First-principles data

- orthorhombic MgO₄Y₂ in Cmcm, orthorhombic: DFT-r2SCAN volume 13 Å³ per atom
- rhombohedral CdMgPd₃Si in R3m, rhombohedral, +0.8% uniaxial strain parallel to [1-100]: DFT-PBEsol lowest optical phonon at the zone centre (negative if imaginary) -42.50 cm⁻¹
- orthorhombic KTe₃V in C222₁, orthorhombic: DFT-r2SCAN (remark: without LO-TO splitting) highest zone-center phonon frequency 299 cm⁻¹
- monoclinic Au₂CsK₂P₂Rb in Pm, monoclinic, (001) in-plane biaxial strain of -2%: DFT-HSE06 computed band gap 1.5 eV
- Pd2Cu2Sn in I4mm: DFT-HSE06 lowest optical phonon at the zone centre (negative if imaginary) 81.74 cm⁻¹
- tetragonal Co₂Pd₅Pt in I4/mmm, tetragonal: optB86b-vdW net magnetic moment 0.8 μB per atom
- Ti3Ir2NiZnAl2 in Amm2: DFT-PBEsol (remark: doubtful) electron-phonon coupling constant λ 0.386, electrons' mean free path at 300 K 3.017 nm
- orthorhombic AlN₃Sc₂ in Immm, orthorhombic, ε = -1.5% along [001], all other strain components zero: DFT-HSE06 mean distance to the nearest neighbour 2.115 Å, shortest distance from N to its first shell of neighbours 2.079 Å, longest distance from N to its first shell of neighbours 2.225 Å
- tetragonal KLiMgSe₂ in I-4m2, tetragonal: PET-OMAD-S (machine-learned potential) volume 24 Å³ per atom
- trigonal AgPd in P3m1, trigonal: MACE-MPA-0 (machine-learned potential) volume 17 Å³ per atom
- PtPdIn in C2/m: DFT-r2SCAN lowest optical phonon at the zone centre (negative if imaginary) 69.15 cm⁻¹
- orthorhombic AuCaCu in Imm2, orthorhombic: DFT (LDA) formation energy -0.4 eV per atom
- NaLuS2 in R-3m, +3% biaxial strain in the (0001) plane, other dimensions held: rev-vdW-DF2 energy relative to the unstrained cell 17.21 meV/atom, mean in-plane stress, positive in tension 3.991 GPa
- KI2 in C2/m: vdW-DF2 volume 51 Å³ per atom
- RbCrTeS in Cm: DFT-PBEsol (remark: doubtful: two programs disagree under PBEsol) hole mass (harmonic mean over directions) 3.234 m_e
- trigonal AlAsIn₂P₂ in P3m1, trigonal, ε_biax = -4.5% in the (0001) plane, all other strains zero: PET-MAD-S 1.6 (machine-learned potential) energy relative to the unstrained cell 54.92 meV/atom, mean in-plane stress, positive in tension -8.745 GPa
- tetragonal Ag₂I₄Mg in P-42m, tetragonal: PET-MAD-S 1.6 (machine-learned potential) (remark: without LO-TO splitting) highest zone-center phonon frequency 259 cm⁻¹
- hexagonal Mn₃Pb in P6₃/mmc, hexagonal: SevenNet-0 (machine-learned potential) (remark: without LO-TO splitting) highest zone-center phonon frequency 193 cm⁻¹
- trigonal Ga₂Pt₂Rh in P-3m1, trigonal: DFT-r2SCAN formation energy -0.6 eV per atom
- monoclinic AlGaSSe₂ in Cm, monoclinic: r2SCAN+D3(BJ) volume 22 Å³ per atom
- tetragonal SiTa₃ in I4/mmm, tetragonal, at the lattice parameters of Zr₃Si: DFT-HSE06 computed band gap 0.0 eV [measured: unstrained SiTa3 (A15, Pm-3n): band gap = 0 eV (a metal, no gap)]
- cubic CuNV₃ in Pm-3m, cubic, at the lattice parameters of Co₃CuN: DFT-r2SCAN computed band gap 0.0 eV
- trigonal O₇SZn₈ in P3m1, trigonal: r2SCAN-L (remark: doubtful: it includes the strain energy of another functional's geometry) energy of mixing from ZnO and ZnS in the P63mc structure 42.08 meV/atom
- LaYAgMg in P4mm: DFT-PBEsol lowest optical phonon at the zone centre (negative if imaginary) 78.95 cm⁻¹, resistivity from phonons at 300 K (in the basal plane) 55.51 μΩ cm, resistivity from phonons at 300 K (along c) 62.33 μΩ cm, electron-phonon coupling constant λ 0.357, electrons' mean free path at 300 K 4.284 nm